Ru3Ni in Cmc21 / DFT-LDA / electronic density of states near the Fermi level (within about 0.2 eV): 1.084 states/eV per atom
Al₂Cu, (100)-cut slab, about 13 Å thick, with Ir for the outermost Cu / r2SCAN meta-GGA / electronic density of states near the Fermi level (within about 0.2 eV): 0.358 states/eV per atom
NaPtInPb in F4̄3m, no. 216 / DFT (PBE) / electronic density of states near the Fermi level (within about 0.2 eV): 0.338 states/eV per atom / average vF: 8.810 10⁵ m/s
rocksalt indium arsenide in Fm3̄m, no. 225 / PBE+D3(BJ) / electronic density of states near the Fermi level (within about 0.2 eV): 0.556 states/eV per atom / average vF: 8.430 10⁵ m/s
HfZrVSe₆ in P3m1, no. 156 / DFT-LDA / electronic density of states near the Fermi level (within about 0.2 eV): 0.583 states/eV per atom / degree of spin polarisation around EF: 42.74 % / maximum atom-resolved spin moment: 1.664 μB
MgIn in P4/mmm, no. 123 / DFT-LDA / electronic density of states near the Fermi level (within about 0.2 eV): 0.383 states/eV per atom / average vF: 13.01 10⁵ m/s
CoNiSi₄ (112̄0) surface in R3̄m, no. 166, 7.6 Å film / DFT (PBE) (remark: doubtful) / electronic density of states near the Fermi level (within about 0.2 eV): 0.406 states/eV per atom
CoNiGeSi (110) surface in Pmm2, no. 25, 6.7 Å film / r2SCAN meta-GGA / electronic density of states near the Fermi level (within about 0.2 eV): 0.658 states/eV per atom